1. Al self-diffusion along the Σ3 (112)[1-10] symmetric tilt grain boundary in fcc Al: DFT (PBEsol) (remark: the same calculation in r2SCAN missed its lab check) V_Al formation energy 0.58 eV, Al self-interstitial formation energy 0.81 eV